Calculations on CaS<sub>2</sub>C<sub>2</sub>N<sub>2</sub> in C2/m, #12 (start: r²SCAN) with G0W0 from r²SCAN yield a minimum direct gap from r²SCAN-based G₀W₀ of 5.59 eV and a direct QP gap minus fundamental QP gap (G_0W_0 from r2SCAN) of 0.27 eV.
With time-dependent r²SCAN, we obtain for HCl in Cmc21 an energy of the dominant peak in the electron energy-loss spectrum from time-dependent DFT of 21.6 eV.